Task: estimate the HSE result for a (110)-oriented surface of tetragonal Cu<sub>4</sub>PdY<sub>5</sub> (No. 123) (slab thickness = 7.3 Å).
Answer: work function 3.13 eV

Task: estimate the evGW0@PBEsol result for tetragonal Ba<sub>3</sub>SiO<sub>5</sub> (No. 140).
Answer: calculated largest energy gap near the Fermi level 5.275 eV and calculated energy gap between occupied and unoccupied states 5.275 eV

Task: estimate the TM result for LaIr2SnSb (P4/nmm) (remark: doubtful: it includes the strain energy of another functional's geometry).
Answer: formation energy per atom -0.71 eV per atom

Task: estimate the rev-vdW-DF2 result for a (100)-oriented surface of tetragonal Nb<sub>2</sub>ZrHfSi<sub>2</sub> (No. 107) (slab thickness = 5.7 Å) (remark: doubtful: it includes the strain energy of another functional's geometry).
Answer: E<sub>surf</sub> 2.56 J m⁻²

Q: What does PET-MAD-S 1.6 (machine-learned potential) give for Fr2MgSe2 (Ibam)?
A: The formation energy per atom is -1.38 eV per atom.

Q: What does HSE give for the (110) facet of BaSrZnP₂ (Cmc2₁, #36) (8.2 Å thin film)?
A: The avg. NN distance r<sub>NN</sub> is 2.616 angstrom, the extent of the slab's atomic coordinates along the surface normal is 8.349 angstrom and the minimum nearest-neighbour distance is 2.291 angstrom.

Task: estimate the HISS result for a (001)-oriented surface of orthorhombic InMgSr<sub>3</sub> (No. 63) (slab thickness = 8.7 Å).
Answer: calculated E<sub>g</sub> 0.00 eV

Task: estimate the GGA-PBEsol result for Au on the Cu site (AuCu) (site 2 of 2) in triclinic Zn<sub>10</sub>Cu<sub>2</sub>Mg (No. 2) (1-in-4 replacement).
Answer: electronic density of states near the Fermi level (within about 0.4 eV) 0.277 states/eV per atom